Simulation summary

At the r2SCAN level, Li3Al6O8 in P-3m1 shows a ρ of 3.37 g/cc, an energy above the convex hull of competing phases of 58 meV/atom, a cohesive energy of the solid of 5.58 eV/atom and a DOS(EF) of 0.04 per eV per atom.
At the r2SCAN level, CoFeS2 in R3m shows a ρ of 4.06 g/cc, an energy above the convex hull of competing phases of 27 meV/atom and a cohesive energy of the solid of 4.33 eV/atom.